crystal  space group  method  remark  formation enthalpy [eV/atom]
ordered HfZn0.5Cd0.5  P4/mmm  hybrid DFT (HSE06)  doubtful: it includes the strain energy of another functional's geometry  0.0
ordered Mg0.25Hg0.5Zn0.25Te  I-42m  PET-OMat-S (machine-learned potential)  -  -0.4